Computed values

Q: What does scalar-relativistic r2SCAN give for a two-atom system of uncharged F and In in free space (lowest electronic state found, unrestricted calculation)?
A: The N_α − N_β at R = 0.5 Å is 2, the N_α − N_β at R = 0.6 Å is 2, the N_α − N_β at R = 0.7 Å is 2, the N_α − N_β at R = 0.8 Å is 2, the N_α − N_β at R = 0.9 Å is 2 and the N_α − N_β at R = 1 Å is 2.

Q: What does scalar-relativistic r2SCAN give for a two-atom system of uncharged N and Na in free space (lowest electronic state found, unrestricted calculation)?
A: The N_α − N_β at R = 0.07 Å is 0.00, the N_α − N_β at R = 0.1 Å is 0.00, the N_α − N_β at R = 0.125 Å is 0.00, the N_α − N_β at R = 0.15 Å is 0.00, the N_α − N_β at R = 0.2 Å is 0.00 and the N_α − N_β at R = 0.25 Å is 2.

Q: What does scalar-relativistic r2SCAN give for a two-atom system of uncharged Sc and Ta in free space (lowest electronic state found, unrestricted calculation)?
A: The N_α − N_β at R = 0.7 Å is 0.00, the N_α − N_β at R = 0.8 Å is 0.00, the N_α − N_β at R = 0.9 Å is 2, the N_α − N_β at R = 1 Å is 2, the N_α − N_β at R = 1.1 Å is 2 and the N_α − N_β at R = 1.2 Å is 2.

Task: estimate the scalar-relativistic Hartree-Fock result for a two-atom system of uncharged Br and Hg in free space (lowest electronic state found, unrestricted calculation) (remark: unlike r2SCAN's).
Answer: N_α − N_β at R = 0.35 Å 3

Task: estimate the scalar-relativistic MP2 result for an isolated pair of neutral Ge atoms (lowest electronic state found, spin-unrestricted) (remark: unlike r2SCAN's).
Answer: N_α − N_β at R = 1.8 Å 0.00

Q: What does scalar-relativistic r2SCAN give for an isolated pair of neutral H and In atoms (lowest electronic state found, spin-unrestricted)?
A: The N_α − N_β at R = 0.25 Å is 2, the N_α − N_β at R = 0.3 Å is 2, the N_α − N_β at R = 0.35 Å is 2, the N_α − N_β at R = 0.4 Å is 2, the N_α − N_β at R = 0.45 Å is 2 and the N_α − N_β at R = 0.5 Å is 2.

Q: What does scalar-relativistic Hartree-Fock give for a two-atom system of uncharged Xe and Bi in free space (lowest electronic state found, unrestricted calculation) (remark: unlike r2SCAN's)?
A: The N_α − N_β at R = 0.7 Å is 7, the N_α − N_β at R = 0.8 Å is 5 and the N_α − N_β at R = 0.9 Å is 3.

Q: What does scalar-relativistic r2SCAN give for a two-atom system of uncharged Sn and Te in free space (lowest electronic state found, unrestricted calculation)?
A: The N_α − N_β at R = 1.5 Å is 0.00, the N_α − N_β at R = 1.6 Å is 0.00, the N_α − N_β at R = 1.8 Å is 0.00, the N_α − N_β at R = 2 Å is 0.00, the N_α − N_β at R = 2.2 Å is 0.00 and the N_α − N_β at R = 2.4 Å is 0.00.